Calculated properties

Formula & Symmetry & Case & Theory & Remark & Result \\
\hline
CH$_{3}$C(CH$_{2}$)N adsorbed on the Al/Cu-terminated (101) surface of θ-CuAl$_{2}$ & - & - & RPBE//rev-vdW-DF2 & the same calculation in rev-vdW-DF2 missed its lab check & formation energy (against CH4(g), NH3(g) and H2(g)) 3.73 eV \\
bare Ru(0001) surface & - & band of the umbrella of CH3 bonded to N (one mode per cell) at the reacting site after the step NMe2* → MeN=CH2* + H* (earlier: NMe2 is adsorbed alone), 1.0 nm² cell & r2SCAN+rVV10 & such values missed their lab check in r2SCAN+rVV10; the product may have lower forms & harmonic wavenumber 1416 cm-1 \\
amorphous In-Ga oxide (In:Ga = 1:1) & - & Ga atom (with a share of the trapped electrons; neighbours O at 1.89, 1.91, 2.06 and 2.08 Å; nearest metal In at 2.75 Å; 1.75 Å from the defect) at an O vacancy (charge 0; the missing O was bonded to 1 In and 2 Ga; nearest metals In at 1.5 Å, Ga at 1.8 Å, Ga at 2.5 Å, Ga at 3.0 Å and Ga at 3.6 Å) & LAK on r2SCAN geometries & such values missed their lab check; a learned potential made the glass; the sign means little, as η is near 1 & quadrupole coupling C_Q of ⁷¹Ga -21.8 MHz; field-gradient asymmetry η 0.95 \\
theta-alumina & - & hydrogen–hafnium defect pair (H$_{\mathrm{i}}$–Hf$_{\mathrm{Al}}$), charge +1, spin 1/2, on the Al site with 6 O at a mean 1.93 Å, about Cs symmetry, nucleus: O with 4 Al at 1.79 to 2.00 Å, 2.48 Å from the atom with the most spin, mean of 2 alike & HSE06 & this charge is never the stable one & isotropic ¹⁷O hyperfine coupling a -10.9 MHz; axial ¹⁷O hyperfine coupling b (A∥ = a + 2b) -1.44 MHz; quadrupole coupling eQVzz/h of ¹⁷O -0.92 MHz; field-gradient asymmetry η 0.27; net spin on the atom (in its Voronoi cell) 0.009 electrons; net s spin on the atom (in its PAW sphere) 0.001 electrons \\
interstitial H in amorphous In2O3 (in cells of 150 atoms) & - & mean over samples, Fermi level at the conduction band minimum, against ½H2 & DD-PBE0 & a learned potential made the glass; the activation energy is too high, to judge by measurements on In-Ga-Zn oxides & lowest formation energy plus long-range migration barrier (charge +1) -0.12 eV \\
a-In–Ga–Zn–O with cation ratio In:Ga:Zn = 2:3:1 & - & In atom (neighbours O at 2.12, 2.12, 2.18, 2.19, 2.22 and 2.23 Å; nearest metal Ga at 3.14 Å; 2.6 Å from the defect) at interstitial H (charge +1; as a hydroxyl; nearest metals Ga at 2.5 Å, In at 2.6 Å, In at 2.8 Å, In at 2.8 Å and In at 3.1 Å) & r2SCAN & such values missed their lab check, which had only other elements; a learned potential made the glass; the sign means little, as η is near 1 & quadrupole coupling C_Q of ¹¹⁵In 83 MHz; field-gradient asymmetry η 0.93 \\
manganese ad-atom on a single freestanding sheet of 2H-phase WS$_{2}$ & - & - & r2SCAN+rVV10 & such values missed their lab check & transition level above valence band (+2/+1) -0.66 eV; transition level below conduction band (+2/+1) 2.63 eV; transition level relative to the vacuum level (+2/+1) -6.61 eV; transition level above valence band (+1/0) 1.45 eV; transition level below conduction band (+1/0) 0.52 eV; transition level relative to the vacuum level (+1/0) -4.50 eV \\
Al adatom adsorbed above the outer S atomic plane of free-standing monolayer Janus 2H-WSSe & - & - & r2SCAN+rVV10 & depends on the cell's size; not checked against measurements & binding energy of the free neutral atom to the sheet (positive if bound) 1.40 eV \\
triniobium aluminide & Pm$\bar{3}$n & self-supporting film (orientation (111), thickness 1.09 nm), 15 atomic layers, both faces Al-terminated, 300 K, current along [1-21] & r2SCAN & not checked against measurements & ballistic conductance per width (Fermi level shifted by -0.2 eV) 3.90 G₀/nm; ballistic conductance per width (Fermi level shifted by -0.1 eV) 3.43 G₀/nm; ballistic conductance per width (Fermi level shifted by +0.1 eV) 3.05 G₀/nm; ballistic conductance per width (Fermi level shifted by +0.2 eV) 2.80 G₀/nm \\
cassiterite (tin dioxide) & - & cobalt dopant on a tin site, charge +1, spin 1, about C2v symmetry, nucleus: Sn with 6 O at 2.04 to 2.13 Å, 3.58 Å from the atom with the most spin, mean of 2 alike & HSE06 & the ground state is unsure & net spin on the atom (in its Voronoi cell) 0.000 electrons; net p spin on the atom (in its PAW sphere) -0.001 electrons; net d spin on the atom (in its PAW sphere) -0.001 electrons \\
rhodium & Fm$\bar{3}$m & surface step with line direction [1$\bar{1}$0] on the (110) plane, unreconstructed, one layer high, from the vicinal (3 3 -1) surface with terraces 5.7 Å wide & PBEsol & such dipoles came out smaller than the few measured ones & step dipole moment per period (positive if it lowers the work function) -0.065 D \\
zirconium nitride & Fm$\bar{3}$m & Rh in solid solution, rich limits set by the pure elements or spontaneous vacancies, ignoring other compounds & r2SCAN & not checked against measurements & equilibrium activation energy of diffusion as an interstitial, from its most stable site (Zr-rich) 5.92 eV; equilibrium activation energy of diffusion as an interstitial, from its most stable site (N-rich) 6.63 eV \\
a-In–Ga–Zn–O with cation ratio In:Ga:Zn = 2:1:2 & - & In atom (bonded to 5 O; to 4 O without the defect; 3.70 Å from the defect) at an O vacancy (charge 0; the missing O was bonded to 2 In and 1 Zn; nearest metals In at 1.7 Å, In at 1.9 Å, Zn at 2.0 Å, Zn at 2.9 Å and Ga at 3.6 Å) & r2SCAN & not checked against measurements; a learned potential made the glass; with the core hole its sign may differ & initial-state In 1s binding-energy shift (relative to its element's mean in the defect-free film) -0.44 eV; initial-state In 1s binding-energy shift (relative to the same atom without the defect) -0.12 eV \\
zinc sulfide & F$\bar{4}$3m & Cu_Zn at the S core of the 30° Shockley partial dislocation, Burgers vector 1/6⟨112⟩, line along ⟨110⟩, glide plane (111), core structure: glide set, unreconstructed, one defect per 15.2 Å of line & r2SCAN & - & distance from Cu to its nearest atom (at the core, charge +1) 2.26 Å; Löwdin charge of Cu (at the core, charge +1) 0.65 e; distance of its best site from the core's centre (charge +1) 2.8 Å; excess Voronoi volume of its best site in the clean core (charge +1) -0.4 % \\
second intermediate in the aqueous oxidation of the Si-Si bond of SiH3-SiH3 (a cluster model of silicon) by HO2⁻ & - & no further explicit waters, etchant at 1 mol/L, multistep oxidation; at this point: adduct & ωB97M-V/SMD//B3LYP-D4 & - & Si-Si Wiberg bond order (bond to the leaving group) 0.91; intrinsic atomic orbital charge on the central Si 0.57 e; intrinsic atomic orbital charge on the leaving Si 0.30 e; Si-O Wiberg bond order (new bond) 0.38 \\
adsorbate-free ($\bar{1}$11) face of monoclinic-phase ZrO$_{2}$ & - & band of the rock of CH3 bonded to N (the highest in wavenumber of 3 such; one mode per cell) at the reacting site after the step SiMe3(NMe2) → SiMe3* + NMe2*, 1.3 nm² cell & PBEsol & such values missed their lab check in r2SCAN+rVV10; the product may have lower forms & harmonic wavenumber 1153 cm-1 \\